Calculated properties

With r2SCAN meta-GGA, we obtain for an O atom (bonded to 4 In; 3.46 Å from the defect) at an O vacancy (charge 0; the missing O was bonded to 1 In and 2 Zn; nearest metals In at 1.7 Å, Zn at 1.7 Å, Zn at 2.9 Å, Ga at 3.1 Å and Ga at 3.3 Å) in amorphous InGaZnO4 of low density (5.24 g/cm³) (remark: such values missed their lab check; a learned potential made the glass) a ¹⁷O quadrupolar coupling constant C_Q of 1.76 MHz and a η (EFG) of 0.36.